With DFT-LDA, we obtain for a neutral Si vacancy (site 3 of 4) in SnSi4C3Ge2 in P3m1 (30-atom cell, chemical potentials of the pure elements) (remark: doubtful: it includes the strain energy of another functional's geometry) a defect formation energy of 2.28 eV.

Calculations on neutral Sb on the Ga site in In2GaAlSb4 in P3m1 (32-atom cell, chemical potentials of the pure elements) with PBE+D4 yield a defect formation energy of 1.42 eV.

Calculations on a neutral As vacancy in In3As2Sb in I-4m2 (30-atom cell, chemical potentials of the pure elements) with PET-OMAD-S (machine-learned potential) yield a defect formation energy of 2.29 eV.

With PBE+D3(BJ), we obtain for a neutral In vacancy (site 2 of 3) in In7Bi in P-6m2 (in the indium-rich limit, using a cell of 24 atoms) (remark: doubtful: it includes the strain energy of another functional's geometry) a defect formation energy of 0.41 eV.

With revTPSS, we obtain for a neutral Mg vacancy in MgCuSn in F-43m (24-atom cell, chemical potentials of the pure elements) (remark: doubtful: it includes the strain energy of another functional's geometry) a defect formation energy of 1.97 eV.

Calculations on a neutral N interstitial in ZrN in P63/mmc (36-atom cell, Zr-rich) with DFT (PBEsol) yield a defect formation energy of 6.61 eV.

Calculations on a neutral Ge vacancy in SnGeO2 in P4/nmm (32-atom cell, chemical potentials of the pure elements) with rVV10 yield a defect formation energy of 1.65 eV.

Calculations on neutral Sn on the Si site (site 1 of 2) in Sn3GeSi2N8 in Pm (28-atom cell, chemical potentials of the pure elements) with revPBE+D3(BJ) (remark: doubtful: it includes the strain energy of another functional's geometry) yield a defect formation energy of 3.28 eV.